{"compound": "(1 0 1) O7TiV2 surface", "space_group": "C2", "method": "r2SCAN meta-GGA", "surface energy per unit area [J/m^2]": 0.78}
{"compound": "(1 3 0) Ga8Pd3Tb3 surface", "space_group": "Imm2", "method": "r2SCAN meta-GGA", "surface energy per unit area [J/m^2]": 1.18}
{"compound": "Na3SrNb4O12", "space_group": "Im-3", "system": "(110) surface", "method": "r2SCAN meta-GGA", "surface energy per unit area [J/m^2]": 1.28}
{"compound": "(1 2 1) AlGaGeP4Zn surface", "space_group": "I-4", "method": "r2SCAN+rVV10", "surface energy per unit area [J/m^2]": 1.14}